interstitial B at the coincidence interface of NiAl(110) with Si-terminated 3C-SiC(111), most stable interstitial site, one solute atom per 1.16 nm², matched at 10:14 surface cells, rotated by 10.9°, SiC strained by 1.4% and -0.6% / r²SCAN (remark: not checked against measurements; an idealized interface, with no sites tried inside the SiC) / ΔE for moving the solute from an interstitial site in bulk NiAl to the segregation site (negative = downhill): -2.93 eV